Calculated properties

Task: estimate the PBEsol+SOC result for Cs₂K₂NiO₄ in Cm.
Answer: total magnetic moment per atom 0.22 Bohr magnetons per atom

Q: What does PBEsol give for the (101) surface of Mn3Co7 in P4/mmm (9.6 Å film) (remark: not the ground state; doubtful)?
A: The total magnetic moment per atom is 0.87 Bohr magnetons per atom.